Computed values

* ordered W0.5Mo0.5Se2 (P-6m2): GLLB-SC effective mass of electrons 0.50 mₑ
* Rb2KFeF6 (Fm-3m): DFT (PBEsol) (remark: doubtful) effective mass of electrons 8.71 mₑ
* MoW3S2Se6 (Pm), +4.5% [010] uniaxial strain, lateral dimensions fixed: optB88-vdW effective mass of electrons 0.61 mₑ
* CoVSi (F-43m): DFT (PBEsol) effective mass of electrons 0.33 mₑ
* CdZnGa4O8 (F-43m), +2.4% uniaxial strain along [110], other dimensions held: DFT (PBE) effective mass of electrons 0.21 mₑ
* ordered Hf0.75Ti0.25O2 (C222), +2% (001) biaxial strain, out-of-plane dimension fixed: DFT (PBE) (remark: doubtful) effective mass of electrons 1.12 mₑ
* SnPbCs2Br6 (Fm-3m), +1.6% [001] uniaxial strain, lateral dimensions fixed: DFT (PBEsol) effective mass of electrons 0.15 mₑ
* cubic potassium antimonide: PBE+D3 effective mass of electrons 0.12 mₑ
* ZnSnCl6 (R-3): r2SCAN+D3(BJ) effective mass of electrons 0.57 mₑ
* In2LuLaO6 (I-42m): DFT (PBEsol) effective mass of electrons 0.31 mₑ
* Ba2CaSn3O9 (P-3m1), on the lattice of Ba2CaTi3O9: DFT (PBEsol) effective mass of electrons 0.26 mₑ
* Ti2N2O (Cmc2_1), +1.5% [100] uniaxial strain, lateral dimensions fixed: DFT (PBEsol) (remark: doubtful: the k-points may have missed a band edge, or a crossing of bands) effective mass of electrons 0.95 mₑ
* ScGaO3 (R32), at the lattice parameters of GaAlO3: DFT (PBEsol) effective mass of electrons 1.10 mₑ
* Cu3TeS3Cl (R3m), +1% biaxial strain in the (11-20) plane, other dimensions held: DFT-LDA effective mass of electrons 0.33 mₑ
* CdBe3S2Te2 (R3m): DFT (r2SCAN) effective mass of electrons 0.30 mₑ
* ordered In0.25Ga0.75S (P3m1): r2SCAN+D3(BJ) effective mass of electrons 0.54 mₑ
* ordered Hf0.5Ti0.5O2 (I4_1md), +2.25% (001) biaxial strain, out-of-plane dimension fixed: DFT (PBE) (remark: doubtful: the result may have an error that comes from the set-up or the analysis) effective mass of electrons 2.47 mₑ
* Zn3S2Se (I-4m2), biaxially strained by -1.5% in the (001) plane: WC effective mass of electrons 0.14 mₑ
* Ge2CO6 (C2): DFT (PBE) effective mass of electrons 0.54 mₑ
* SnTiMg4O8 (P2/m): LDA+U (remark: doubtful) effective mass of electrons 1.74 mₑ
* MgSbF5 (P2_1/c): DFT-LDA effective mass of electrons 0.88 mₑ
* In3P2As (I-4m2), biaxially strained by +0.8% in the (100) plane: DFT (r2SCAN) effective mass of electrons 0.05 mₑ
* NbTaAl2O8 (C2/m): DFT (PBE) effective mass of electrons 0.87 mₑ
* Al2PAs (R3m): DFT (r2SCAN) effective mass of electrons 0.32 mₑ